Simulation summary

Crystal  Space group  Case  Method  Remark  Result
gas-phase dissociative electron attachment e⁻ + MoMeF2 → MoMeF + F⁻  -  -  r²SCAN-D4//ωB97X-D3(BJ)  not checked against measurements  minimum energy thermochemically required for the reaction at 0 K 2.16 eV
H-terminated Si(111) (one H per surface Si atom)  -  etch step (*Si)SiHCl2 + H2O(g) → *SiH + SiHCl2(OH)(g) (H2O breaking the last Si-Si back bond), 1.15 nm² cell  RPBE//r²SCAN+rVV10  not checked against measurements  adsorption energy ΔE_ads of the unreacted species (more negative = more strongly bound) 0.05 eV; energy of reaction for infinitely separated reactants and products -1.03 eV; ΔE_rxn from isolated reactants to adsorbed products (before desorption) -0.82 eV; desorption energy of the gas-phase product -0.21 eV
neutral F atom interacting with a neutral Ta atom in vacuum  -  lowest electronic state found, spin-unrestricted  scalar-relativistic r²SCAN  -  net number of unpaired electrons at 0.5 Å 0.00; net number of unpaired electrons at 0.6 Å 0.00; net number of unpaired electrons at 0.7 Å 0.00; net number of unpaired electrons at 0.8 Å 2
amorphous indium zinc oxide with an atomic In:Zn ratio of 1:5  -  Zn atom (bonded to 3 O; to 4 O without the defect; 1.95 Å from the defect) at an O vacancy (charge 0; the missing O was bonded to 4 Zn; nearest metals Zn at 1.5 Å, Zn at 1.8 Å, Zn at 2.0 Å, Zn at 2.4 Å and Zn at 3.2 Å)  HSE06 on r²SCAN geometries  such values missed their lab check; a learned potential made the glass; the sign means little, as η is near 1  ⁶⁷Zn NMR quadrupolar coupling parameter C_Q -17.6 MHz
neutral Br atom interacting with a neutral Hg atom in vacuum  -  lowest electronic state found, head-on collision, by centre-of-mass energy  scalar-relativistic r²SCAN  not checked against measurements  internuclear separation at closest approach for E = 1000 eV 0.705 Å; internuclear separation at closest approach for E = 3000 eV 0.515 Å
cubic C  Fd-3m, No. 227  platinum in an interstitial position, with the pure elements as reservoirs  HSE06 hybrid DFT  a lower state may be missing; a hybrid suits this metal reservoir poorly; not checked against measurements  formation energy at the VBM for charge state +2 20.45 eV
clean Mo(110)  -  reaction [C5H13O2Si]* + Mo(CO)6 → [C5H13O2Si]Mo(CO)5* + CO at a full inhibitor layer of trimethoxy(propyl)silane (bound by Si(nPr)(OMe)3 → SiC5H13O2* + CH2O* + ½ H2; 2.0 per nm²), 1.54 nm² cell, gas at 10 Pa  transition-state theory on r²SCAN+rVV10  not checked against measurements; from a constrained structure, not a true saddle; the top may be a constrained point on the way into the layer; with estimated vibrations  log10 of net reaction events per site per second at 150 °C, disregarding competing reactions -4.5; log10 of net reaction events per site per second at 250 °C, disregarding competing reactions -4.2; log10 of net reaction events per site per second at 350 °C, disregarding competing reactions -4.8
gas-phase dissociative ionization e⁻ + RhMe2 → RhMe + CH3⁺ + 2 e⁻  -  -  ωB97M-V//ωB97X-D3(BJ)  not checked against measurements; a ground state's spin is unsure  minimum energy thermochemically required for the reaction at 0 K 12.06 eV
cubic Rh  Fm-3m, No. 225  unsupported (110) film with a thickness of 1.35 nm, made, 10 atomic layers  PBEsol on rescaled r²SCAN geometries  not checked against measurements  energy per atom relative to the bulk crystal at 0 K 0.360 eV per atom; effective surface energy γ_eff at 0 K (excess energy per nominal area) 2.85 J/m²
4H-SiC  -  arsenic–vacancy defect pair (As_Si–V_C), on the hexagonal site of Si and the quasi-cubic site of C, net spin 0 μB at charge +3 and 1 μB at charge +2  HSE06 hybrid DFT  the pair isn't bound at some charges  transition level ε(3+/2+) measured from the VBM 0.76 eV; transition level ε(3+/2+) measured down from the CBM 2.38 eV
aqueous conversion of [Co(HO2)3(H2O)3]⁻ (octahedral, quartet, ligand bound by 3 O, protonated at O ×3) to [Co(HO2)3(H2O)2]⁻ (trigonal bipyramidal, quartet, ligand bound by 3 O, protonated at O ×3)  -  balanced by liquid water; ligand, in any protonation state: peroxide  LC-ωPBE-D3(BJ)/SMD//B3LYP-D4 with no outer waters  not checked against measurements  Gibbs energy change under standard-state conditions at 25 °C -25.8 kJ mol⁻¹
methylated amorphous SiO2 (a model of SiOCH), with 2.8 Si-CH3 and 1.4 OH per nm²  -  SiH3Cl adsorbed, 1.45 nm² cell  transition-state theory on ωB97M-V//r²SCAN+rVV10  not checked against measurements; one patch of a glass that a learned potential made; the slab may have a lower form  Arrhenius E_des for intact molecular desorption at 250 °C 0.36 eV; log10 of the rate coefficient for molecular desorption in s⁻¹ at 150 °C 11.0; log10 of the rate coefficient for molecular desorption in s⁻¹ at 250 °C 11.8; log10 of the rate coefficient for molecular desorption in s⁻¹ at 350 °C 12.3; log10 of the rate coefficient for molecular desorption in s⁻¹ at 450 °C 12.7